gas-phase reaction CH3CH2OH + Si(OCH3)(OSiH3)3 → Si(OH)(OSiH3)3 + CH3CH2OCH3, second reactant: a molecular model of a methoxy group; surface modeled: silica / transition-state theory with Eckart tunneling on ωB97M-V//ωB97X-D3(BJ) (remark: not checked against measurements) / log10 of the reaction efficiency k/k_coll at 100 °C in the high-pressure limit: -44.1 / log10 of the reaction efficiency k/k_coll at 200 °C in the high-pressure limit: -36.1 / log10 of the reaction efficiency k/k_coll at 300 °C in the high-pressure limit: -30.9 / log10 of the reaction efficiency k/k_coll at 400 °C in the high-pressure limit: -27.1
gas-phase reaction CoCp(CO) + Si(CH3)(OSiH3)3 → Co(Si(OSiH3)3)(CH3)Cp(CO), second reactant: a molecular model of a methyl; surface modeled: a low-k organosilicate / transition-state theory with Eckart tunneling on ωB97M-V//ωB97X-D3(BJ) (remark: not checked against measurements; another of the model's groups binds in the highest saddle, which may lie too low; needs a change of spin, so may be far slower; a path in another spin may be far faster) / high-pressure-limit log₁₀(reaction efficiency per collision) on the singlet PES at 100 °C: -17.3 / high-pressure-limit log₁₀(reaction efficiency per collision) on the singlet PES at 200 °C: -15.4 / high-pressure-limit log₁₀(reaction efficiency per collision) on the singlet PES at 300 °C: -14.2 / high-pressure-limit log₁₀(reaction efficiency per collision) on the singlet PES at 400 °C: -13.3
vapor-phase oxidative addition (OA) step Ir(CH2CHCH2)(CO)3 + HCl → IrH(CH2CHCH2)Cl(CO)3 / transition-state theory with Eckart tunneling on ωB97M-V//ωB97X-D3(BJ) (remark: this method missed its lab check on rates; may be far slower at low pressure) / log10 of the reaction efficiency k/k_coll at 100 °C in the high-pressure limit: -17.5 / log10 of the reaction efficiency k/k_coll at 200 °C in the high-pressure limit: -14.6 / log10 of the reaction efficiency k/k_coll at 300 °C in the high-pressure limit: -12.6 / log10 of the reaction efficiency k/k_coll at 400 °C in the high-pressure limit: -11.2
bare TiN(100), reaction Hf(NMe2)4 → C8H23HfN4* + H* (by C-H scission, on the surface's metal atoms; Hf(NMe2)4 = tetrakis(dimethylamido)hafnium) at a full inhibitor layer of 3-hexyne (bound by hexyne → C6H9* + ½ H2; 2.8 per nm²), 1.78 nm² cell, gas at 10 Pa / transition-state theory on rev-vdW-DF2//r2SCAN+rVV10 (remark: not checked against measurements; from a constrained structure, not a true saddle; with estimated vibrations) / log10 of the fraction of impinging molecules that react at 250 °C: -22.5
clean (0001) surface of ruthenium, reaction TiCl4 → TiCl4* (between the inhibitors) at a full inhibitor layer of bis(dimethylamino)dimethylsilane (bound by SiMe2(NMe2)2 → SiC6H17N2* + ½ H2; 1.9 per nm²), cell footprint 1.57 nm², gas pressure set to 10 Pa / transition-state theory on r2SCAN+rVV10 (remark: not checked against measurements; from a constrained structure, not a true saddle; the inhibitors move aside, over an unknown barrier; the top may be a constrained point on the way into the layer; with estimated vibrations) / log10 of the fraction of impinging molecules that react at 250 °C: 0.0
the gas-phase reaction SiCl3(CH2CH2CH3) + SiH(OSiH3)3 → Si(OSiH3)3(SiCl2(CH2CH2CH3)) + HCl, second reactant: a molecular model of a hydride; surface modeled: silica / transition-state theory with Eckart tunneling on ωB97M-V//ωB97X-D3(BJ) (remark: not checked against measurements) / log10 of the reaction efficiency k/k_coll at 100 °C in the high-pressure limit: -40.4 / log10 of the reaction efficiency k/k_coll at 200 °C in the high-pressure limit: -33.2 / log10 of the reaction efficiency k/k_coll at 300 °C in the high-pressure limit: -28.5 / log10 of the reaction efficiency k/k_coll at 400 °C in the high-pressure limit: -25.2
bimolecular gas-phase abstraction step SiCl3 + WF6 → SiCl3F + WF5 / transition-state theory with Eckart tunneling on ωB97M-V//ωB97X-D3(BJ) (remark: not checked against measurements; strong spin-orbit coupling is left out) / log10 of the reaction efficiency k/k_coll at 100 °C in the high-pressure limit: -6.2 / log10 of the reaction efficiency k/k_coll at 200 °C in the high-pressure limit: -5.9 / log10 of the reaction efficiency k/k_coll at 300 °C in the high-pressure limit: -5.7 / log10 of the reaction efficiency k/k_coll at 400 °C in the high-pressure limit: -5.5
amorphous Al2O3 surface with an OH density of 7.2 nm⁻², reaction C6H13S* + H2 → HexSH + H* at a full inhibitor layer of hexanethiol (bound by HexSH + OH* → C6H13S* + H2O; 4.5 per nm²), cell footprint 1.11 nm², gas pressure set to 10 Pa / transition-state theory on rev-vdW-DF2//r2SCAN+rVV10 (remark: r2SCAN+rVV10 missed its lab check on layers' densities and losses; an upper limit; one patch of a glass that a learned potential made; the slab has a lower form) / log10 of the fraction of impinging molecules that react at 250 °C: -19.0
amorphous HfO2 surface with an OH density of 6.7 nm⁻², reaction O-H* + Ru(EtCp)2 → O-Ru(EtCp)* + EtCpH (Ru(EtCp)2 = bis(ethylcyclopentadienyl)ruthenium) at a full inhibitor layer of 3-hexyne (bound by hexyne + H* → C6H11*; 2.5 per nm²), less one molecule per cell,, cell footprint 1.19 nm², gas pressure set to 10 Pa / transition-state theory on r2SCAN+rVV10 (remark: not checked against measurements; from a constrained structure, not a true saddle; one patch of a glass that a learned potential made; with estimated vibrations) / log10 of the fraction of impinging molecules that react at 250 °C: -19.9
clean (110) surface of tungsten, reaction RuO4 → RuO3* + O*, cell footprint 1.13 nm², gas pressure set to 10 Pa / transition-state theory on r2SCAN+rVV10 (remark: this method missed its lab check on sticking probabilities; a higher saddle may lie on the way; a lower, reacted state exists; an upper limit; no saddle was found) / log10 of the fraction of impinging molecules that react at 250 °C: 0.0
amorphous Si3N4 with 4.3 NH2 and 4.3 NH per 100 Å² of surface, reaction N-H* + MoCl5 → N-MoCl4* + HCl at a full inhibitor layer of butanoic acid (bound by nPrCOOH + NH2* → C4H7O2* + NH3; 4.3 per nm²), cell footprint 1.16 nm², gas pressure set to 10 Pa / transition-state theory on r2SCAN+rVV10 (remark: not checked against measurements; from a constrained structure, not a true saddle; its edge-sharing tetrahedra may be unusually reactive; one patch of a glass that a learned potential made; the slab has a lower form; with estimated vibrations) / log10 of the fraction of impinging molecules that react at 400 °C: -15.5
the gas-phase abstraction SiCl4 + SiH3 → SiCl3 + SiH3Cl / transition-state theory with Eckart tunneling on ωB97M-V//ωB97X-D3(BJ) / log10 of the reaction efficiency k/k_coll at 100 °C in the high-pressure limit: -12.8 / log10 of the reaction efficiency k/k_coll at 200 °C in the high-pressure limit: -10.7 / log10 of the reaction efficiency k/k_coll at 300 °C in the high-pressure limit: -9.3 / log10 of the reaction efficiency k/k_coll at 400 °C in the high-pressure limit: -8.3
gas-phase reaction Hf(CH3)2Cp2 + cyclo[NHSiH2NHSiH2] → Hf(cyclo[NSiH2NHSiH2])(CH3)Cp2 + CH4, second reactant: a molecular model of a silazane ring of two Si; surface modeled: silicon nitride / transition-state theory with Eckart tunneling on ωB97M-V//ωB97X-D3(BJ) (remark: not checked against measurements; a structure keeps a stray imaginary mode) / log10 of the reaction efficiency k/k_coll at 100 °C in the high-pressure limit: -13.7 / log10 of the reaction efficiency k/k_coll at 200 °C in the high-pressure limit: -12.4 / log10 of the reaction efficiency k/k_coll at 300 °C in the high-pressure limit: -11.6 / log10 of the reaction efficiency k/k_coll at 400 °C in the high-pressure limit: -11.0
amorphous SiO2 surface with an OH density of 4.1 nm⁻², reaction Ru(PhEt)(Et-chd) → Ru(PhEt)* + Et-chd (Ru(PhEt)(Et-chd) = (1-ethyl-1,4-cyclohexadiene)(ethylbenzene)ruthenium) at a full inhibitor layer of (dimethylamino)trimethylsilane (bound by SiMe3(NMe2) + H* → SiC3H9* + C2H7N; 2.8 per nm²), cell footprint 1.45 nm², gas pressure set to 10 Pa / transition-state theory on ωB97M-V//r2SCAN+rVV10 (remark: not checked against measurements; a higher saddle may lie on the way; from a constrained structure, not a true saddle; one patch of a glass that a learned potential made; the constraint may raise the top; the slab has a lower form; the top is only rough; with estimated vibrations) / log10 of the fraction of impinging molecules that react at 250 °C: -35.3
clean (110) surface of molybdenum, reaction MoCl5 → MoCl4* + Cl* at a full inhibitor layer of bis(dimethylamino)dimethylsilane (bound by SiMe2(NMe2)2 → SiC6H17N2* + ½ H2; 2.0 per nm²), less one molecule per cell,, cell footprint 1.54 nm², gas pressure set to 10 Pa / transition-state theory on r2SCAN+rVV10 (remark: not checked against measurements; an upper limit; with estimated vibrations) / log10 of the fraction of impinging molecules that react at 400 °C: 0.0
gas-phase ligand exchange Ru(EtCp)2 + Al(CH3)3 → Ru(EtCp)(CH3) + Al(EtCp)(CH3)2 / transition-state theory with Eckart tunneling on ωB97M-V//ωB97X-D3(BJ) (remark: not checked against measurements; in ωB97M-V at 300 °C it's limited by the products' separation, so only an upper bound) / log10 of the reaction efficiency k/k_coll at 100 °C in the high-pressure limit: -40.2 / log10 of the reaction efficiency k/k_coll at 200 °C in the high-pressure limit: -31.3 / log10 of the reaction efficiency k/k_coll at 300 °C in the high-pressure limit: -25.6 / log10 of the reaction efficiency k/k_coll at 400 °C in the high-pressure limit: -22.2